Relaxed structures from a DFT study of the aqueous oxidation of the Si-Si bond of SiH(SiH3)F-SiH3 (a cluster model of silicon) by H2O2 with HCl; 3 further explicit waters, its parts already together

They can include metastable forms and fragments. Learned potentials proposed many of the starting structures.

The reactants' complex (1 Cl, 1 F, 16 H, 5 O and 3 Si atoms, singlet), relaxed in B3LYP-D4 in a continuum of water:
26
pbc="F F F"
F 2.036 -2.192 0.772
Si 1.321 -0.687 0.908
Si 3.11 0.832 0.807
Si 0.149 -0.776 2.941
O -2.939 -0.157 0.176
O -2.932 1.111 0.845
Cl -0.007 2.017 1.076
O -1.717 -0.054 -2.166
O 0.006 1.796 -2.008
O -0.535 -2.298 -2.6
H 0.444 -0.659 -0.282
H 3.187 1.656 2.04
H 3.014 1.727 -0.374
H 4.392 0.076 0.694
H 0.584 0.292 3.874
H -1.319 -0.671 2.728
H 0.409 -2.088 3.604
H -2.636 -0.79 0.855
H -1.967 1.369 0.864
H -0.308 2.627 -2.398
H -1.229 -0.937 -2.343
H -2.149 -0.113 -1.261
H -1.014 0.712 -2.13
H 0.064 1.966 -1.034
H 0.275 -2.365 -2.067
H -0.238 -2.393 -3.52

The products' complex (1 Cl, 1 F, 16 H, 5 O and 3 Si atoms, singlet), relaxed in B3LYP-D4 in a continuum of water:
26
pbc="F F F"
F -1.037 -2.363 -2.148
Si -0.157 -1.084 -1.602
Si 0.533 0.065 -3.527
Si -2.207 1.097 -0.713
O -1.238 -0.256 -0.666
O 2.599 -1.03 1.445
Cl 1.924 1.158 -0.667
O 0.208 1.887 1.805
O 0.512 -0.441 2.817
O -1.434 -1.744 1.753
H 0.842 -1.725 -0.735
H 1.991 -0.091 -3.743
H -0.17 -0.521 -4.705
H 0.167 1.5 -3.447
H -2.891 1.178 0.594
H -3.2 0.939 -1.803
H -1.391 2.304 -0.959
H -2.28 -1.634 2.215
H 2.499 -0.356 0.725
H 3.426 -0.8 1.898
H 0.759 1.778 0.987
H 0.623 2.608 2.304
H 1.364 -0.743 2.327
H 0.36 0.525 2.491
H -0.269 -0.991 2.446
H -1.532 -1.258 0.908

The products' complex (1 Cl, 1 F, 16 H, 5 O and 3 Si atoms, singlet), relaxed in B3LYP-D4 in a continuum of water:
26
pbc="F F F"
F -1.167 -2.31 -2.026
Si -0.435 -0.906 -1.58
Si -0.664 0.53 -3.422
Si -2.467 0.643 0.213
O -1.29 -0.442 -0.245
O 1.472 -0.434 2.508
Cl 1.322 1.713 -0.975
O 0.398 1.823 1.979
O 3.073 -0.394 0.501
O -0.472 -2.037 1.977
H 0.903 -1.354 -1.165
H 0.645 0.766 -4.076
H -1.563 -0.121 -4.417
H -1.286 1.814 -3.019
H -2.669 0.466 1.667
H -3.718 0.331 -0.519
H -2.043 2.023 -0.097
H -0.202 -2.918 1.674
H 1.034 0.492 2.386
H 0.735 -1.122 2.325
H 0.664 1.909 1.027
H 0.797 2.584 2.43
H 2.145 -0.5 1.734
H 3.061 -1.22 -0.007
H 2.583 0.259 -0.062
H -0.855 -1.596 1.19

An intermediate (1 Cl, 1 F, 16 H, 5 O and 3 Si atoms, singlet), relaxed in B3LYP-D4 in a continuum of water:
26
pbc="F F F"
F -3.793 0.749 -1.053
Si -2.143 0.578 -0.528
Si -2.354 -1.621 0.282
Si -1.305 0.899 -2.711
O 0.072 0.699 1.374
O -0.194 0.542 -0.045
Cl 3.991 0.894 -0.497
O 1.157 -1.771 1.852
O 1.633 -0.974 -0.648
O 2.111 2.154 1.377
H -2.233 1.706 0.431
H -1.962 -1.737 1.715
H -3.739 -2.157 0.16
H -1.454 -2.533 -0.48
H 0.093 0.431 -2.914
H -2.163 0.184 -3.696
H -1.343 2.346 -3.068
H 0.365 -0.205 1.676
H 2.469 -0.409 -0.649
H 1.871 -1.81 2.51
H 0.596 -2.544 2.031
H 1.239 1.556 1.397
H 1.639 -1.481 0.211
H 0.795 -0.28 -0.485
H 1.87 3.04 1.047
H 2.78 1.744 0.711
